DFT results

Mn3Ir [P63/mmc], (0001) surface, 5.9 Å film
functional: DFT-PBE
remark: doubtful
electron work function: 4.84 eV

TaSc2LuO7 [C2221]
functional: DFT-PBEsol
theoretical VBM–CBM gap: 3.35 eV

GeBi2Te4 [R-3m], 2D slab, 1 layer
functional: optB86b-vdW
theoretical smallest direct gap: 1.170 eV
measured: bulk GeBi2Te4 (R-3m): band gap = 0.23 eV

KCl
functional: revPBE+D3(BJ)
theoretical VBM–CBM gap: 5.55 eV
measured: band gap = 8.7 eV (rock salt, mostly low-temperature values)

(001) NbHfO4 surface [P21/c], 10.6 Å film
functional: DFT (LDA)
remark: doubtful: the gap is so narrow that the bands may be crossed or inverted
theoretical smallest direct gap: 0.145 eV

(001) MoW2Si6 surface [C222], 6.6 Å film
functional: HSEsol
electron work function: 4.51 eV

ordered NiGe0.5Si0.5 [P21/m]
functional: DFT-PBE
near-Fermi-level density of states (DOS, window half-width ≈ 0.4 eV): 0.300 states/eV per atom

GaInAl2O6 [R3]
functional: MACE-MPA-0 (machine-learned potential)
elastic stiffness constant C44: 89.41 GPa
highest Gamma-point phonon wavenumber of the calculated cell: 671.5 1/cm
In3GaO6–Al3GaO6 mixing energy (R3 endmembers as reference): 35.96 meV atom⁻¹
ν_H: 0.281
polycrystalline P-wave velocity: 7.617 km s⁻¹
polycrystalline transverse sound velocity: 4.203 km s⁻¹